## Hg2Rb (space group Imma, no. 74)
GGA-PBEsol results
intrinsic coherence length ξ0: 403 nm
product λ⟨ω²⟩ of EPC constant and mean square phonon frequency: 18 meV²
superconducting gap variation over the Fermi surface: 84 %
London penetration depth λL in the clean limit: 66 nm
logarithmically averaged phonon energy ħω_log: 4.1 meV